crystal & case & functional & remark & calculated mean energy of the majority-spin In p level in the gap (above the valence band edge) [eV] & calculated bottom of the majority-spin In p level in the gap (above the valence band edge) [eV] & calculated top of the majority-spin In p level in the gap (above the valence band edge) [eV] & occupied fraction of the majority-spin In p-derived defect level in the energy gap [%] & share on In of the majority-spin In p level in the gap [%] \\
\hline
4H-SiC (P63mc) with In on 2.78% of the C sites (1.3×10²¹ cm⁻³) & periodic array of neutral dopants, site beside 4 Si (hexagonal), at the undoped r2SCAN lattice, site symmetry 3m, no spin-orbit coupling & LAK on r2SCAN geometries & not checked against measurements; another form is close in energy, and other methods may prefer it & 1.45 & 0.91 & 2.07 & 100 & 32 \\
indium-doped 3C-SiC (F-43m) with [In_C] = 4.5×10²⁰ cm⁻³ (0.926% of that sublattice) & periodic array of neutral dopants, at the undoped r2SCAN lattice, no spin-orbit coupling & LAK on r2SCAN geometries & not checked against measurements & 1.31 & 1.26 & 1.36 & 100 & 31 \\